| Formula | Case | Functional | Remark | Result |
|---|---|---|---|---|
| sinoite (N₂OSi₂) | P substitutional on Si (P_{Si}), charge -1, C1 symmetry, local vibrational mode: the only one, mostly of atoms other than the defect's P, in a phonon gap | PBEsol at r²SCAN's lattice | its lab check passed, but had no case like this | harm. freq. 812 cm^-1 |
| Sc/Mo-codoped ZrO₂ in the antipolar Pbca phase, 12.5 cation% Sc and 6.25 cation% Mo | fully relaxed Zr₂₆Sc₄Mo₂O₆₄ supercell, one special quasi-random structure | r²SCAN+rVV10 | - | Sc effective coordination number 6.7; mean bond length at Sc sites 2.164 Å; Zr effective coordination number 6.7; mean bond length at Zr sites 2.143 Å; Mo effective coordination number 5.9; mean bond length at Mo sites 1.948 Å |